1. orthorhombic HfO2 (Pca21), complex formed by a La-for-Hf substitution and a H interstitial, -1 charge state, S = 1/2, symmetry close to C1: PBEsol on HSE06 geometries (remark: this charge is never the stable one; the electron may be partly the host's own) net spin on all the H atoms 0.46 electrons, net spin on all the Hf atoms 0.09 electrons, net spin on all the La atoms 0.01 electrons, net spin on all the O atoms 0.44 electrons
2. amorphous GeS2, reaction Ge-S + H2S → Ge-SH + H-S of one molecule with one Ge-S bond, at one 2.26 Å bond picked as typical, with the attacked Ge bonded to 4 S, and the leaving S to 2 Ge at an angle of 82° to the bond, at the transition state: r2SCAN+rVV10 (remark: a learned potential made the glass) Bader charge of the attacked Ge 1.37 e, Bader charge of the leaving S -0.82 e, Bader charge of the molecule's S -0.14 e, Bader charge of the transferred H 0.16 e
3. the gas-phase oxidative addition CuI + H2O → CuH(OH)I: transition-state theory with Eckart tunneling on r2SCAN-D4//ωB97X-D3(BJ) (remark: the same calculation in ωB97M-V missed its lab check on rates; part of the path wasn't followed, so the barrier may be higher; needs a change of spin, so may be far slower; may be far slower at low pressure; a path in another spin may be far faster) log10 of the rate constant in cm³ molecule⁻¹ s⁻¹ (100 °C, triplet path, high-pressure limit) -41.3, log10 of the rate constant in cm³ molecule⁻¹ s⁻¹ (200 °C, triplet path, high-pressure limit) -35.0, log10 of the rate constant in cm³ molecule⁻¹ s⁻¹ (300 °C, triplet path, high-pressure limit) -30.9, log10 of the rate constant in cm³ molecule⁻¹ s⁻¹ (400 °C, triplet path, high-pressure limit) -27.9
4. cubic AlSc (Pm-3m), S interstitial, energetically preferred site, S with 2 Al and 4 Sc neighbors, H2S as the S source, H2 released: PBEsol on rescaled r2SCAN geometries (remark: not checked against measurements) solution energy (without zero-point energy) -0.25 eV, solution energy (with zero-point energy from r2SCAN) -0.31 eV